Computed values

| Formula | Case | Functional | Remark | Result |
|---|---|---|---|---|
| isolated As⁰–Kr⁰ atom pair | most stable electronic state found, E = 0 for the dissociated atoms | scalar-relativistic PBE0 | not checked against measurements | pair interaction energy at an interatomic distance of 1.3 Å 46.35 eV; pair interaction energy at an interatomic distance of 1.4 Å 31.56 eV; pair interaction energy at an interatomic distance of 1.5 Å 21.55 eV; pair interaction energy at an interatomic distance of 1.6 Å 14.80 eV; pair interaction energy at an interatomic distance of 1.8 Å 7.216 eV; pair interaction energy at an interatomic distance of 2 Å 3.822 eV |
| an isolated pair of neutral Ga and Sr atoms | lowest electronic state found, relative to the separate atoms | scalar-relativistic PBE0 | not checked against measurements | pair interaction energy at an interatomic distance of 0.6 Å 1058.2 eV; pair interaction energy at an interatomic distance of 0.7 Å 584.2 eV; pair interaction energy at an interatomic distance of 0.8 Å 342.9 eV; pair interaction energy at an interatomic distance of 0.9 Å 213.6 eV; pair interaction energy at an interatomic distance of 1 Å 139.0 eV; pair interaction energy at an interatomic distance of 1.1 Å 92.72 eV |
| isolated Ni⁰–Hf⁰ atom pair | most stable electronic state found, E = 0 for the dissociated atoms | scalar-relativistic CCSD(T) | not checked against measurements; lacks spin-orbit coupling, which matters here | pair interaction energy at an interatomic distance of 1.8 Å -1.139 eV |
| isolated Y⁰–Mo⁰ atom pair | most stable electronic state found, E = 0 for the dissociated atoms | scalar-relativistic LDA | not checked against measurements | pair interaction energy at an interatomic distance of 1.3 Å 42.99 eV; pair interaction energy at an interatomic distance of 1.4 Å 24.88 eV; pair interaction energy at an interatomic distance of 1.5 Å 13.37 eV; pair interaction energy at an interatomic distance of 1.6 Å 6.193 eV; pair interaction energy at an interatomic distance of 1.8 Å -0.615 eV; pair interaction energy at an interatomic distance of 2 Å -2.952 eV |